DFT results

At the PBEsol ΔSCF on r²SCAN+rVV10 geometries level, a C atom (bonded to 3 H and N; one of 10 alike) of intact adsorbed Ta(NMe2)5 on Si(100)-(2×1), with one F on each dimer atom (coverage 0.85 per nm²) (remark: its lab check passed, but had no case like this; at best metastable, as a reacted form is lower) shows a C 1s binding energy (referenced to the vacuum level of the adsorbate-free surface, calibrated to one measured line) of 290.91 eV. At the RPBE//rev-vdW-DF2 level, the reaction Hf(CH3O)(MeCp)2(NH)* → Hf(CH3O)(MeCp)2* + NH* on Hf/N-terminated HfN(100) shows an ETS − EIS, with the adsorbed reactant as initial state of 1.45 eV. According to r2SCAN meta-GGA, a Hf atom (bonded to 7 O at 1.91 to 2.56 Å; 5.1 Å from the defect's centre; 5.1 Å into the amorphous HfO2 from the electrode's outer plane) at a Ti vacancy (in the electrode's outer plane against the amorphous HfO2) in a stack of amorphous HfO2 and amorphous SiO2 between TiN(001) electrodes with 1.7 more O per nm² (remark: one small model of the interface; the stack has a lower, rebuilt form) has a q_Bader(Hf) in the ground state of 2.68 e. According to DFT (PBEsol), w-Al0.75Sc0.25N with 4.17% of the anion sites occupied by C and 4.17% by O (zero pressure, single Al36Sc12C2N44O2 SQS realization, lowest switching path found with all atoms free to move independently, 48 f.u.) (remark: not checked against measurements) has a ferroelectric switching energy barrier of 60.5 meV per formula unit. At the B3LYP-D4/C-PCM level, the TS2 structure on the Sc–N cleavage pathway of ScF2(H2O)-NHSc(OH)2(H2O) (a molecular model of ScN) reacting with HCl in water (3 further explicit waters, etchant at 1 mol/L, its parts already together, a path on which the metal first binds the new group; at this point: Sc-N breaks and H transfer) shows a Sc–N(leaving group) distance of 2.862 Å and an imag. freq. (abs. value) of 179 1/cm. According to LC-ωPBE-D3(BJ)/SMD//B3LYP-D4, HF2⁻-induced Si-O bond cleavage of the Si(C6H5)(OH)2-OSiH3 cluster (low-k film or silane monolayer model) in aqueous solution (3 additional explicit water molecules, 1 M etchant, associative mechanism) (remark: this method missed its lab check) has a ΔGRC relative to isolated reactants (T = 25 °C) of 12.4 kJ mol⁻¹, a first transition-state free energy referenced to the reactants at infinite separation (silicon–fluorine bond formation, 25 °C) of 49.3 kJ mol⁻¹, a Gibbs energy change from the separated reactants to the first intermediate (adduct) at 25 °C of 39.4 kJ mol⁻¹, a ΔG(IM2) relative to isolated reactants (adduct, T = 25 °C) of 41.7 kJ mol⁻¹, a ΔG(TS3, Si–O cleavage) vs. separated reactants at 25 °C of 49.3 kJ mol⁻¹ and a product-complex free energy at 25 °C, referenced to the free reactants of 9.6 kJ mol⁻¹. According to r²SCAN+rVV10, rock salt GaN with Ca on 12.5% of the cation sites and Sn on 12.5% of the cation sites (stress-free, one quasi-random Ga36Ca6Sn6N48 cell) has an effective coordination number of N of 4.4 and a mean bond length of nitrogen atoms of 2.080 Å. At the r2SCAN meta-GGA level, an O atom (bonded to 1 In and 2 Ga; 3.95 Å from the defect) at interstitial H (charge +1; as a hydroxyl; nearest metals Ga at 2.3 Å, In at 2.5 Å, In at 2.5 Å, Ga at 2.6 Å and Ga at 2.8 Å) in amorphous In-Ga-Zn oxide (In:Ga:Zn = 1:4:1) (remark: not checked against measurements; a learned potential made the glass; without the cell's charged background, about 0.2 eV higher per unit of positive charge; with the core hole its sign may differ) shows a ΔEB(O 1s, initial state) with respect to the pristine-film O average of -0.28 eV and an initial-state O 1s core-level shift (CLS) from the same atom's binding energy in the pristine structure of 0.14 eV.